Compound & System & Method & Lowest Wiberg bond order from Sb to the ligand's phosphoryl O & max WBI(Sb–O_phosphoryl) to the ligand & WBI(Sb–OH) & Sb–OH₂ bond order (Wiberg) \\
\hline
aqueous [Sb(H2PO4)2(OH)(H2O)] & seesaw, singlet, ligand bound by 2 phosphoryl O, protonated at phosphoryl O ×4; ligand, in any protonation state: phosphate & ωB97M-V/SMD//B3LYP-D4 with no outer waters & 0.51 & 0.55 & 0.70 & 0.21 \\